r2SCAN ΔSCF on r2SCAN+rVV10 geometries gives a C atom (in C5H5F3O2; bonded to 3 H and C) of reacted trifluoroacetylacetone (enol) (turned into C6H8F3O2 (with CH3 from the slab, on Si)) on α-cristobalite SiO2(101) surface with 2.4 OSi(CH3)3 and 2.4 OH groups per nm² (θ = 0.61 nm⁻²) (remark: not checked against measurements; one of several forms of this termination; other products may be lower) a core-level C 1s binding-energy shift (relative to C bonded to 3 H and C in gaseous Htfac) of -1.55 eV, an initial-state part of the C 1s shift (relative to C bonded to 3 H and C in gaseous Htfac) of -0.99 eV and a final-state (screening) part of the C 1s shift (relative to C bonded to 3 H and C in gaseous Htfac) of -0.56 eV. PBEsol ΔSCF on r2SCAN+rVV10 geometries predicts that a C atom (bonded to 3 H and N; C-N 1.45 Å; one of 3 alike) of intact adsorbed Zr(NEtMe)4 on bare β-Si3N4(0001) (coverage 0.67 per nm²) (remark: not checked against measurements; the surface is metastable, as it has a lower form; partly dissociated, with a bond stretched by over 18%) has a core-level C 1s binding-energy shift (relative to C bonded to 3 H and N in gaseous Zr(NEtMe)4, a mean over 4 such atoms) of 0.45 eV.